First-principles data

crystal & space group & case & functional & remark & result \\
\hline
InNi$_{2}$Ba$_{2}$ & R$\bar{3}$m, rhombohedral & at 4 GPa & r2SCAN meta-GGA & - & lowest optical phonon at the zone centre (negative if imaginary) 30.10 cm⁻¹ \\
Al$_{5}$P$_{3}$BiSb & R3m, rhombohedral & - & HISS & - & volume 23.9 Å³/atom \\
TiAg$_{3}$F$_{7}$ & R3m, rhombohedral & - & DFT-LDA & doubtful: it includes the strain energy of another functional's geometry & formation energy -2.16 eV/atom \\
BeInAlS4 & I-4 & - & DFT-LDA & - & hole mass (harmonic mean over directions) 0.545 m_e \\
Hg$_{2}$PdY$_{3}$ & P$\bar{3}$m1, trigonal & - & r2SCAN+SOC & - & formation energy -0.75 eV/atom \\
GaRuSr$_{2}$ & R3m, rhombohedral & at 1.5 GPa & HSEsol & without LO-TO splitting & highest zone-center phonon 263 cm-1 \\
ZrTaCGe & P$\bar{6}$m2, hexagonal & - & r2SCAN meta-GGA & - & density of states within about 0.2 eV of the Fermi level 0.500 states/eV per atom \\
Sc2Co3PtAg2 & Fmmm & - & r2SCAN+rVV10 & - & magnetic moment 0.36 μB/atom \\